{"compound": "reaction Ta(N(CH3)2)(NH)* → Ta(N(CH3)2)* + NH* on N-terminated ε-TaN(10-11)", "method": "rev-vdW-DF2", "remark": "the saddle has no imaginary mode on a rigid slab", "tantalum-nitrogen distance in the activated complex (bond being broken) [Å]": 3.33, "total net Bader charge of the adsorbed species in the TS geometry [e]": -0.17, "ZPE(TS) − ZPE(reactant state) [eV]": -0.01}